Calculated properties

Mn4Al3, (001) slab, approximately 10 Å thick, {100} in cubic notation | DFT (PBEsol) | mean density of states in a window of roughly ±0.2 eV centred on EF 0.982 states/eV per atom